First-principles data

1. alpha-Al<sub>2</sub>O<sub>3</sub> in R-3c: r2SCAN E<sub>f</sub> -3.31 eV/atom; vs measured: formation enthalpy = -1675.7 kJ/mol, or -3.4735 eV/atom (rhombohedral, 298 K)
2. Al<sub>2</sub>Sr<sub>3</sub>As<sub>4</sub> in C2/c: AMSET without the carriers' screening of phonons (r²SCAN's bands fitted to HSE06's, with spin-orbit coupling) μ<sub>n</sub> at 600 K from AMSET 9 cm² V⁻¹ s⁻¹, maximum n-type power factor at 600 K (AMSET) 8.8 μW/(cm K²), Seebeck coefficient calculated with AMSET at 600 K and an electron concentration of 10¹⁹ cm⁻³ -415 uV/K, maximum n-type thermoelectric figure of merit at 600 K for an assumed κ<sub>L</sub> 0.38, μ<sub>e</sub> (AMSET, 600 K, second-best axis) 10 cm² V⁻¹ s⁻¹, 1/τ<sub>POP</sub> (electrons, pure crystal, 600 K) 232.3 per ps
3. SnScTh in I4/mmm: PBEsol volume per atom 26.9 Å³/atom
4. Zn<sub>4</sub>CdTe<sub>5</sub> in P3m1: r2SCAN r2SCAN-BTE κ<sub>l</sub> ∥ a at room temperature 7.32 W m⁻¹ K⁻¹, κ<sub>ph</sub>(300 K) parallel to b from the Peierls–Boltzmann equation at the r²SCAN level 7.32 W m⁻¹ K⁻¹, κ<sub>L</sub> along c at room temperature (r2SCAN-BTE) 4.47 W m⁻¹ K⁻¹, phonon mean-free-path at a normalised accumulated thermal conductivity of 0.5 at room temperature (Peierls–Boltzmann equation, r²SCAN) 123.3 nm, isotope-pure κ<sub>ph</sub> at room temperature, averaged over directions (BTE, r2SCAN) 6.58 W m⁻¹ K⁻¹, proportion of heat-carrying phonon scattering due to four-phonon interactions in an r2SCAN BTE calculation at room temperature 20.0 %
5. Ti<sub>2</sub>As<sub>3</sub>Se in P4mm: r2SCAN theoretical energy gap 0.00 eV
6. TiCu<sub>4</sub>Se<sub>4</sub> in I-42m: r²SCAN+rVV10 magnetic moment per atom 0.00 μB/atom
7. AsS<sub>2</sub> in P2<sub>1</sub>: derived from AMSET without the carriers' screening of phonons (r²SCAN's bands fitted to HSE06's, with spin-orbit coupling), and from the phonons' Boltzmann equation (r²SCAN+rVV10) ZT_max (n-type, T = 600 K, κ<sub>ph</sub> scaled from 300 K) 0.417
8. Bi3Te2Se in P-3m1: HSE06 theoretical energy gap 0.00 eV
9. AlInCu<sub>2</sub>S<sub>4</sub> in I-4: r²SCAN+rVV10 lattice thermal conductivity along the most conductive direction at room temperature (BTE, r2SCAN) 7.43 W m⁻¹ K⁻¹
10. Sn<sub>3</sub>K<sub>2</sub>O<sub>7</sub> in Pnma: r2SCAN modulus of rigidity 47 GPa, Young modulus 122 GPa
11. Co<sub>3</sub>Fe<sub>13</sub>(310) surface in Pm-3m: r2SCAN surface energy 2.67 J m-2
12. Al<sub>2</sub>Se<sub>3</sub> in Cc: r2SCAN crystal density 3.81 g/cm³, decomposition energy ΔE<sub>d</sub> (compound minus competing phases) -44 meV per atom, cohesive energy 3.96 eV/atom; vs measured: density = 3.91 g/cm³ (monoclinic); Al2Se3 (phase not stated): cohesive energy = 3.93 eV per atom (heats of formation)
13. TiHfO<sub>4</sub>(111) surface in P2<sub>1</sub>2<sub>1</sub>2: r2SCAN surface energy 1.24 J m-2
14. ZnSrSb<sub>2</sub>(210) surface in Pnma: r2SCAN surface energy 0.46 J m-2
15. Al<sub>3</sub>Ir<sub>4</sub>Ta in P4/mmm, start: r²SCAN: G0W0 from r²SCAN inelastic lifetime τ of 2 eV electrons in the G0W0 approximation 5.7 fs, G0W0 electron inelastic mean free path at 2 eV 2.5 nm, hot-hole lifetime at 2 eV (G0W0) 9.5 fs, hole IMFP at 2 eV (G0W0) 4.5 nm, G0W0 electron inelastic mean free path at 5 eV 1.9 nm
16. CdSr(110) surface in Pm-3m: r2SCAN work function φ 2.84 eV